Simulation summary

## Ca$_{2}$MgGa$_{3}$ (space group R$\bar{3}$m, no. 166)
vdW-DF3-opt1 results
density of states within about 0.2 eV of the Fermi level: 0.464 states/eV per atom

## In$_{3}$Al$_{2}$NAs$_{4}$ (space group R3m, no. 160)
PET-OMAD-S (machine-learned potential) results
bulk modulus: 66 GPa

## PbHg2TeSSe (space group P2_1, No. 4)
PBEsol results
bulk modulus: 26 GPa

## zinc-blende CdSe (space group F-43m), -1% biaxial strain in the (110) plane
bond-order (force field) results
energy relative to the unstrained cell: 1.491 meV/atom
mean in-plane stress, positive in tension: -0.913 GPa